With PBEsol, we obtain for zinc incorporated on the gold sublattice (Zn_Au) in sodium gold telluride (NaAuTe) (P63/mmc) (1 in 8) (remark: doubtful) a substitutional energy of 0.4 eV. With HSE06, we obtain for Zr3Hf3GeSi2 (P-62m) (remark: doubtful: it includes the strain energy of another functional's geometry) a heat of formation of -0.8 eV atom⁻¹. Calculations on Nb4Ir4Ga2BiSb (I-4) with HSE06 yield a heat of formation of -0.7 eV atom⁻¹. With PET-OMat-S (machine-learned potential), we obtain for TaTiPtAl3 intermetallic (P63mc) an atomic volume of 16 Å^3/atom. Calculations on hafnium incorporated on the calcium sublattice (Hf_Ca) (8-fold site) in Ca4MgAg5 intermetallic (P4/mmm) (1 in 16) with r2SCAN yield an average DOS within approximately ±0.4 eV of the Fermi level of 0.565 states/eV per atom. With HSE12, we obtain for a neutral Ga vacancy (site 2 of 4) in Ga4Al4N7P (Cm) (32-atom cell) (remark: doubtful: the moment doesn't fit the electron count, so bands are partly filled on this k-mesh) a calculated largest gap near EF of 0.624 eV, a calculated ε(lowest unoccupied) − ε(highest occupied) of 0.000 eV, a total spin moment ms of the cell of 2 μ_B and a largest atomic spin magnetic moment of 0.475 μ_B. Calculations on a (1 0 0)-oriented surface of Sc3Pd2 intermetallic (P4/mbm) (7.3 Å film) with r2SCAN yield a workfunction of 3.6 eV. With r²SCAN+SOC, we obtain for a (1 1 0)-oriented surface of Ta2WCu intermetallic (P4/mmm) (4.6 Å film) a workfunction of 4.6 eV. With BEEF-vdW, we obtain for the (1 0 0) RaPo3 surface (P4/mbm) (8.2 Å film) an electron affinity (EA) of 4.3 eV. Calculations on Sb substituting for Sn (site 1 of 2) in Zr2TiSn2Se10 (P3m1) (1 in 6) with rVV10 yield a calculated ε(lowest unoccupied) − ε(highest occupied) of 0.000 eV. With HSE06, we obtain for the (1 0 0) SrSeO3 surface (Pnma) (12.5 Å film) a calculated minimum direct band gap of 5.309 eV. Calculations on a (001) film of HfSi (about 8 Å thick, with Ta for the outermost Hf) with PBEsol yield an average DOS within approximately ±0.2 eV of the Fermi level of 0.662 states/eV per atom.